Within HSE06 at r²SCAN's lattice, the Zn_Al–Si_Al pair in alpha-alumina (charge +1, C1 symmetry, atom: the defect's Si, with 6 O as neighbours) is found to have an ω_E (stiffest axis, all other atoms clamped) of 562 cm⁻¹.

The P_Si–B_C pair in zinc-blende silicon carbide (3C polytype, charge 0, C3v symmetry, atom: the defect's B, with 1 P and 3 Si as neighbours) was studied in r²SCAN, where its ω_E (stiffest axis, all other atoms clamped) equals 817 cm⁻¹, its second-highest vibrational wavenumber from the single-atom partial Hessian (all other atoms frozen) equals 788 cm⁻¹ and its Einstein wavenumber along the softest principal axis (all other atoms fixed) equals 787 cm⁻¹.

The Ga_As–C_As pair in gallium arsenide (charge -1, Cs symmetry, atom: the defect's C, with 4 Ga as neighbours) was studied in r²SCAN (remark: the structure may be metastable in r2SCAN; a nearby empty level may soften the modes too much; may depend on the cell's size and k-points), where its ω_E (stiffest axis, all other atoms clamped) equals 568 cm⁻¹, its second-highest vibrational wavenumber from the single-atom partial Hessian (all other atoms frozen) equals 546 cm⁻¹ and its Einstein wavenumber along the softest principal axis (all other atoms fixed) equals 541 cm⁻¹.

Within r²SCAN, the P_Te–In_Cd pair in cadmium telluride (charge 0, C3v symmetry, atom: the defect's P, with 1 In and 3 Cd as neighbours) is found to have an ω_E (stiffest axis, all other atoms clamped) of 292 cm⁻¹, a second-highest vibrational wavenumber from the single-atom partial Hessian (all other atoms frozen) of 274 cm⁻¹ and an Einstein wavenumber along the softest principal axis (all other atoms fixed) of 273 cm⁻¹.